formula & space group & system & method & result \\
\hline
gallium aluminum nitride (GaAlN$_{2}$) & P3m1, no. 156 & (10$\bar{1}$0) slab & r²SCAN+rVV10 & E$_{vac}$ − E$_{CBM}$ (semilocal DFT) 2.69 eV; VBM depth below vacuum (semi-local functional) 6.08 eV \\
Ag2 Hg1 Se2 Si1 Te2 & C2, no. 5 & H$_{i}$ & r²SCAN+rVV10, against HSE06's band edges & deepest defect level measured from the nearest band edge 0.42 eV; defect donor level below the conduction band edge 0.42 eV; acceptor level above the VBM 0.59 eV; formation energy of H_i⁺ at the VBM 0.83 eV \\
Ag3Hf2F14 & P-1 & - & DFT (r2SCAN) & B$_{0}$ 38 GPa \\
CrGe2 & P6222 & - & DFT-PBEsol & volume per atom 13.5 Å³ per atom \\